Simulation summary

Compound & Symmetry & Case & Method & Remark & Result \\
\hline
Cl on N's site beside Cl on N's site in free-standing monolayer h-BN & - & - & r2SCAN+rVV10 & the same atoms are lower as another defect; the conduction band edge is a weakly bound state; an unsure charge correction; such values missed their lab check & transition level ε(2+/+) measured down from the CBM 6.12 eV; transition level ε(-/2-) measured down from the CBM -0.64 eV \\
F/Ge(110) at a coverage of one F on every top-layer Ge atom & - & etch step (*Ge)(*GeF)GeF2 + H2O(g) → (*Ge)GeF2(OH) + *GeHF (H2O breaking the Ge-Ge chain bond; once the site has reacted with 1 F2), 1.36 nm² cell & HSE06-D3(BJ)//r2SCAN+rVV10 & its k-points omit Γ, so the gap may be too wide & theoretical energy gap E$_g$ of the thin slab with its surface states prior to the reaction 2.37 eV; vacuum-aligned HOMO level of the starting slab -7.92 eV; lowest unoccupied level of the slab relative to the vacuum level before reaction -5.55 eV; theoretical E$_{gap}$ (thin slab, incl. surface states, TS) 2.27 eV; theoretical gap between the highest occupied and lowest unoccupied levels of the thin slab with adsorbed products, including surface states 2.39 eV \\
the aqueous oxidation of the Ge-Si bond of Ge(SiH3)(OH)2-SiH3 (a cluster model of SiGe) by H2O2 & - & 6 further explicit waters, etchant at 1 mol/L, multistep oxidation & LC-ωPBE-D3(BJ)/SMD//B3LYP-D4 & this method missed its lab check; the change with temperature is unreliable; ωB97M-V's barriers for Ge and SiGe are far above those from measured etch rates & log₁₀(k$_{TST}$/s⁻¹) per bond (80 °C, [etchant] = 1 M) -4.3 \\
a-InZnO (In:Zn = 1:3) & - & O atom (bonded to 2 In and 2 Zn; 2.65 Å from the defect) at interstitial H (charge -1; as H on metal; nearest metals Zn at 1.7 Å, Zn at 1.8 Å, Zn at 2.4 Å, Zn at 3.0 Å and Zn at 3.3 Å) & r2SCAN & not checked against measurements; a learned potential made the glass; it may ionize in a larger cell; usually not the lowest form at this charge; without the cell's charged background, about 0.2 eV higher per unit of positive charge; with the core hole its sign may differ & O 1s XPS binding energy shift (initial-state approximation) referenced to the mean of all O sites in the defect-free film 0.07 eV; initial-state chemical shift of the O 1s XPS binding energy from the same atom's defect-free value 0.02 eV \\
a-InGaO (In:Ga = 3:1) & - & O atom (bonded to 2 In and 1 Ga; 2.90 Å from the defect) at an O vacancy (charge +2; the missing O was bonded to 3 In; nearest metals In at 2.5 Å, In at 2.6 Å, In at 2.9 Å, Ga at 3.1 Å and In at 3.2 Å) & r2SCAN & not checked against measurements; a learned potential made the glass; includes a lasting rearrangement of the glass; without the cell's charged background, about 0.2 eV higher per unit of positive charge; with the core hole its sign may differ & O 1s XPS binding energy shift (initial-state approximation) referenced to the mean of all O sites in the defect-free film 0.25 eV; initial-state chemical shift of the O 1s XPS binding energy from the same atom's defect-free value 0.31 eV \\
α-cristobalite SiO2(101) with 4.9 single silanols per nm² & - & band of the scissor of CH2 bonded to C and Zn (one mode per cell) at the reacting site after the step Hf-O-H* + ZnEt2 → Hf-O-ZnEt* + C2H6 (earlier: HfCl4 binds at O-H and loses Cl as HCl, then H2O replaces the grafted group's Cl with OH, releasing HCl (three times)), 1.6 nm² cell & rev-vdW-DF2 & not checked against measurements; the product may have lower forms & infrared band strength per cell for out-of-plane polarisation 0.6 km/mol \\
aluminum nitride & - & Mn on the Al site (MnAl), charge +2, spin 1, about C3v symmetry, nucleus: N with 4 Al at 1.87 to 1.90 Å, 3.66 Å from the atom with the most spin, mean of 6 alike & r2SCAN on HSE06 geometries & - & e²Qq/h (¹⁴N) 0.08 MHz; Voronoi atomic spin population ρ 0.003 electrons \\
niobium trialuminide & I4/mmm & Ag on the Nb site (AgNb) & PBEsol on r2SCAN geometries & not checked against measurements & solution energy of Ag relative to bulk Ag and bulk Nb 2.31 eV \\